Crystal & System & Functional & Remark & Result \\
\hline
4H-SiC(000-1), with one H on each top C atom & etch step H(g) → H (on the site's own C), with the surface's Si-C (the named bond) parted, which frees CH4 (the first reaction of H• near the C-Si back bond of (*Si)CH3; once the site has reacted with 2 H2), 0.98 nm² cell & RPBE//r²SCAN+rVV10 & not checked against measurements; on the hexagonally stacked one of this polytype's two terraces & adsorption energy before reaction (negative if bound) 0.07 eV; reaction energy (from the separated reactants to the product) -3.01 eV \\
hydroxylated m-HfO2(-111) with 2.3 terminal and 2.3 bridging OH per nm² & reaction O-H* + ZnMe2 → O-ZnMe* + CH4 (first ligand exchange), 1.31 nm² surface cell & RPBE//r²SCAN+rVV10 & not checked against measurements; includes a rearrangement of the surface; the reference surface relaxed to a lower form & adsorption energy before reaction (negative if bound) 0.34 eV \\
F-covered α-cristobalite SiO2(101), 4.9 F per nm² & ligand transfer F* + Ga(NMe2)3 → NMe2* + GaF(NMe2)2, which hands NMe2 to a top Si atom (originally bonded to 3 O and 1 F), surface unit cell of 1.63 nm² & rev-vdW-DF2//r²SCAN+rVV10 & not checked against measurements & adsorption energy before reaction (negative if bound) -0.49 eV; reaction energy (from the separated reactants to the separated products) -0.08 eV; reaction energy (from the separated reactants to the adsorbed products, before desorption) -0.62 eV; desorption energy of the gaseous product 0.54 eV \\
β-Si3N4(0001) (NH2: 6.0/nm², NH: 6.0/nm²) & reaction N-H* + Ge(OMe)4 → N-Ge(OMe)3* + MeOH (first ligand exchange), 1.50 nm² surface cell & RPBE//r²SCAN+rVV10 & not checked against measurements & adsorption energy before reaction (negative if bound) 0.68 eV; reaction energy (from the separated reactants to the separated products) 0.35 eV; reaction energy (from the separated reactants to the separated products, at the best site found) 0.35 eV; reaction energy (from the separated reactants to the adsorbed products, before desorption) 0.74 eV; desorption energy of the gaseous product -0.40 eV \\
ZnF2(110) with a single ZnF2 unit added & ligand transfer F* + AlCl(CH3)2 → CH3* + AlFCl(CH3), which hands CH3 to the added Zn atom (originally bonded to 5 F), surface unit cell of 1.65 nm² & ωB97M-V//r²SCAN+rVV10 & not checked against measurements & adsorption energy before reaction (negative if bound) -2.28 eV \\
clean (100) facet of MgO & etch step SOCl2(g) → Cl (on 1 Mg) + SOCl (on 2 Mg and 1 O), with the surface's Mg-O parted (SOCl2 breaking its S-Cl bond), 1.41 nm² supercell & rev-vdW-DF2//r²SCAN+rVV10 & not checked against measurements & adsorption energy before reaction (negative if bound) -0.67 eV; reaction energy (from the separated reactants to the product) -1.16 eV \\
Ge(111), with one F on each top Ge atom & etch step Cl2(g) → Cl (on its neighbour Ge) + Cl (on the site's own Ge), with the surface's Ge-Ge (the named bond) parted (the first reaction of Cl2 near the Ge-Ge back bond of (*Ge)2GeF2; once the site has reacted with 1 F2), 1.25 nm² cell & RPBE//r²SCAN+rVV10 & not checked against measurements; an adsorbed atom starts beneath the surface & adsorption energy before reaction (negative if bound) 0.26 eV; reaction energy (from the separated reactants to the product) -0.80 eV \\
stepped silicon (001)-(2×1) surface, rebonded SB edge structure, all other surface sites capped by H & reaction SiH3CH3(g) → SiH3* + CH3* (dissociative adsorption) at the two atoms of the upper terrace's last dimer (bare Si and bare Si), surface cell area 4.73 nm² & HSE06-D3(BJ)//r²SCAN+rVV10 with a ωB97M-V cluster correction & not checked against measurements; a bare dimer is flat rather than buckled in some state & adsorption energy before reaction (negative if bound) -0.42 eV; reaction energy (from the separated reactants to the product) -2.38 eV \\
bare Cu2O(111) & reaction AlMe3 → AlMe2* + Me* (dissociative adsorption), 1.24 nm² cell & rev-vdW-DF2//r²SCAN+rVV10 & not checked against measurements; includes a rearrangement of the surface; the reference surface relaxed to a lower form & adsorption energy before reaction (negative if bound) -2.12 eV \\
GaN(0001)-2×2, N adatom structure, H-covered & reaction Mg(C5H5)2(g) + H* → MgC5H5* + C5H6(g) (exchange with a surface group; the molecule's C atom bonds to the surface group's H atom, and the rest of the molecule stays on the surface) at a surface N adatom, surface cell area 1.05 nm² & r²SCAN+rVV10 & not checked against measurements; a bond of the adsorbed molecule has already changed & adsorption energy before reaction (negative if bound) -1.02 eV \\
adsorbate-free β-Ga2O3(010) & etch step *GaBr2 + HBr(g) → *GaBr2-Br + H (on 1 O) (HBr splitting its H-Br bond; once the site has reacted with 2 HBr), 1.37 nm² supercell & rev-vdW-DF2//r²SCAN+rVV10 & not checked against measurements; the surface is metastable, as it has a lower form & adsorption energy before reaction (negative if bound) -0.34 eV \\
bare InAs(110) & etch step *InCl + Cl2(g) → *InCl-Cl + Cl (on 1 As), where Cl is shared with In (Cl2 splitting its Cl-Cl bond; once the site has reacted with 1 Cl2), 1.57 nm² cell & HSE06-D3(BJ)//r²SCAN+rVV10 & not checked against measurements & adsorption energy before reaction (negative if bound) -0.42 eV; reaction energy (from the separated reactants to the product) -2.30 eV \\
OH-terminated amorphous Ta2O5 (4.7 OH/nm²) & reaction O-H* + AlCl3 → O-AlCl2* + HCl (first ligand exchange), surface cell area 1.27 nm² & ωB97M-V//r²SCAN+rVV10 & not checked against measurements; one patch of a glass that a learned potential made; other bonds change too & adsorption energy before reaction (negative if bound) -2.92 eV \\
TiO2(101) (anatase), bare & reaction Zr(NMe2)4 → Zr(NMe2)3* + NMe2* (dissociative adsorption), 1.16 nm² surface cell & RPBE//r²SCAN+rVV10 & not checked against measurements & adsorption energy before reaction (negative if bound) 0.40 eV; reaction energy (from the separated reactants to the product) 0.57 eV; reaction energy (from the separated reactants to the product, at the best site found) -0.05 eV \\
hydroxylated rutile SnO2(110), with 4.7 terminal OH and 4.7 bridging OH per nm² & reaction O-H* + Sn(OMe)4 → O-Sn(OMe)3* + MeOH (first ligand exchange), 1.29 nm² cell & RPBE//r²SCAN+rVV10 & not checked against measurements; other bonds change too; sensitive to the slab's thickness & adsorption energy before reaction (negative if bound) 0.19 eV; reaction energy (from the separated reactants to the separated products) 0.39 eV; reaction energy (from the separated reactants to the adsorbed products, before desorption) 0.55 eV; desorption energy of the gaseous product -0.17 eV \\
AlN(10-10), with one OH on each top Al and one H on each top N & reaction O-H* + Si2Cl6 → O-Si(SiCl3)Cl2* + HCl (first ligand exchange; SiCl3 = trichlorosilyl), 0.93 nm² cell & rev-vdW-DF2//r²SCAN+rVV10 & not checked against measurements & adsorption energy before reaction (negative if bound) -0.52 eV; reaction energy (from the separated reactants to the separated products) -0.70 eV; reaction energy (from the separated reactants to the separated products, at the best site found) -0.82 eV; reaction energy (from the separated reactants to the adsorbed products, before desorption) -0.81 eV; desorption energy of the gaseous product 0.11 eV \\
amorphous Si2N2O with 1.7 NH2, 3.4 OH and 3.4 NH per nm² & etch step (*N)(*O)2Si(NH2) + HF(g) → (*O)2SiF(NH2) + *NH (HF breaking the Si-N back bond, with a neighbouring group of the surface as the proton's relay), at the Si that starts bonded to O at 1.63, O at 1.64, N at 1.71 and N at 1.72 Å, whose 1.72 Å bond breaks, 1.18 nm² cell & HSE06-D3(BJ)//r²SCAN+rVV10 & not checked against measurements; one patch of a glass that a learned potential made; one site of one small amorphous model; the surface is metastable, as it has a lower form & adsorption energy before reaction (negative if bound) -0.92 eV; reaction energy (from the separated reactants to the product, at the best site found) -0.52 eV \\
fluorinated m-ZrO2(-111) with F density 18.0 nm⁻² & etch step HBr(g) → Br (on 1 Zr) + H (on 1 O), with the surface's Zr-F and Zr-F formed, and O-Zr and Zr-F parted (HBr splitting its H-Br bond, starting over Zr and O), 1.33 nm² supercell & HSE06-D3(BJ)//r²SCAN+rVV10 & not checked against measurements; the surface is metastable, as it has a lower form & adsorption energy before reaction (negative if bound) -0.40 eV; reaction energy (from the separated reactants to the product) 0.49 eV \\
clean (110) surface of InP & reaction In(CH3)3(g) → In(CH3)2* + CH3* (dissociative adsorption; In(CH3)2 goes to the P atom and CH3 to the In atom) at two bonded surface atoms (bare In and bare P), 1.47 nm² surface cell & HSE06-D3(BJ)//r²SCAN+rVV10 & not checked against measurements & adsorption energy before reaction (negative if bound) -1.51 eV \\
(10-14)-oriented MgCl2 surface & ligand transfer Cl* + Zn(CH3)2 → CH3* + ZnCl(CH3), which hands CH3 to a top Mg atom (originally bonded to 5 Cl), surface unit cell of 1.56 nm² & HSE06-D3(BJ)//r²SCAN+rVV10 & not checked against measurements & adsorption energy before reaction (negative if bound) -0.61 eV; reaction energy (from the separated reactants to the separated products) 1.09 eV \\
bare Al(111) & reaction Pt(MeCp)Me3 → Pt(MeCp)Me2* + Me* (dissociative adsorption), 1.10 nm² cell & rev-vdW-DF2//r²SCAN+rVV10 & not checked against measurements & adsorption energy before reaction (negative if bound) -1.07 eV; reaction energy (from the separated reactants to the product, at the best site found) -1.49 eV \\
amorphous form of HfOF2 & ligand transfer F* + SiCl2(CH3)2 → Cl* + SiFCl(CH3)2, which hands Cl to a top Hf atom (originally bonded to 6 F), surface unit cell of 1.39 nm² & r²SCAN+rVV10 & not checked against measurements; one site of one small amorphous model & adsorption energy before reaction (negative if bound) -0.86 eV; reaction energy (from the separated reactants to the separated products) -0.21 eV; reaction energy (from the separated reactants to the adsorbed products, before desorption) -0.75 eV; desorption energy of the gaseous product 0.54 eV \\
mono-H diamond(100)-(2×1), one H per dimer atom & etch step H2O2(g) → H2O (near the surface, with no covalent bond to it) + O (on a further C and a further H), with the surface's C-H parted (the first reaction of H2O2 near the C-C dimer bond of (*C)2(*CH)CH), surface unit cell of 1.01 nm² & r²SCAN+rVV10 & not checked against measurements & adsorption energy before reaction (negative if bound) -0.20 eV; reaction energy (from the separated reactants to the product) -3.16 eV \\
α-Al2O3(0001) bearing 15.3 bridging OH per nm² (hydroxylated) & reaction O-AlMeCl* + H2O2 → O-AlCl(OMe)* + H2O (oxidant's insertion; following O-H* + AlMe2Cl → O-AlMeCl* + CH4; the grafted Al is bonded to one O and two OH of the surface), 1.37 nm² surface cell & RPBE//r²SCAN+rVV10 & not checked against measurements & adsorption energy before reaction (negative if bound) -0.08 eV; reaction energy (from the separated reactants to the separated products) -3.83 eV; reaction energy (from the separated reactants to the adsorbed products, before desorption) -4.04 eV; desorption energy of the gaseous product 0.21 eV \\
hydroxylated bixbyite In2O3(111) surface with a bridging OH density of 3.4 nm⁻² & reaction O-H* + Ti(NMe2)4 → O-Ti(NMe2)3* + HNMe2 (first ligand exchange), surface cell area 1.78 nm² & r²SCAN+rVV10 & not checked against measurements & adsorption energy before reaction (negative if bound) -1.75 eV; reaction energy (from the separated reactants to the separated products, at the best site found) -2.14 eV \\
(100) surface of Si0.5Ge0.5 in the 2×1 reconstruction with one Cl at each end of every dimer & etch step (*Ge)2SiCl2 + H(g) → (*Ge)SiHCl2 + *Ge• (H• breaking the Si-Ge back bond, from the Si side; once the site has reacted with 1 Cl2), site with one Si initially coordinated to two Cl (2.03, 2.09 Å) and two Ge (2.37, 2.43 Å), cleavage of its 2.43 Å bond, 1.22 nm² surface cell & rev-vdW-DF2//r²SCAN+rVV10 & not checked against measurements; includes the strain of a crowded layer; one random arrangement of the alloy & adsorption energy before reaction (negative if bound) -0.07 eV; reaction energy (from the separated reactants to the product) -1.68 eV; reaction energy (from the separated reactants to the product, at the best site found) -2.31 eV \\
bare monoclinic WO3(001) & ligand transfer O* + SO2Cl2 → O-SO2Cl* + Cl*, which hands Cl to a top W atom (originally bonded to 5 O), 1.08 nm² cell & r²SCAN+rVV10 & not checked against measurements & adsorption energy before reaction (negative if bound) -0.82 eV; reaction energy (from the separated reactants to the product) -1.22 eV \\